Calculated properties

According to DFT-PBE, the (112̄0) facet of Mg₂Sb₃ (space group P3̄m1) (9.6 Å thick film) has a mean distance to the nearest neighbour of 2.870 Å, a distance between the film's outermost nuclei of 7.078 Å and a shortest distance between two atoms of 2.803 Å.

According to vdW-DF-cx, a (110) surface slab of KHg₂ (around 11 Å in thickness) (remark: doubtful) has a density of states within about 0.2 eV of the Fermi level of 0.455 states/eV per atom.